Task: estimate the rev-vdW-DF2 result for MoO2(C2H5)Br* → MoO2Br* + C2H5* on Mo(110).
Answer: Mo–C distance in the transition state, breaking bond 3.11 Å, TS imaginary mode frequency with a frozen slab (absolute value) 183 cm⁻¹, net atomic Bader charges summed over the adsorbate in the transition state -2.39 e and zero-point energy contribution to the forward activation barrier -0.09 eV